| Crystal | Case | Theory | Remark | F 1s binding energy (referenced to the vacuum level of the adsorbate-free surface, calibrated to one measured line) [eV] |
|---|---|---|---|---|
| partially F-terminated AlN(0001) (three F to every four top Al atoms) | surface F atom (bonded to 2 Al; 0.3 Å below the adsorbate-free surface's top heavy atom; one of 2 alike) beside reacted CF2 (split into C (on Al and N) and 2 × F (on Al)), coverage 1.00 × 10¹⁴ cm⁻² | HSE06 ΔSCF on r²SCAN+rVV10 geometries | its lab check passed, but had no case like this; the slab has an unscreened polarization field; the slab's own field lowers the top's lines by roughly 0.55 eV against the substrate's; other products may be lower | 692.75 |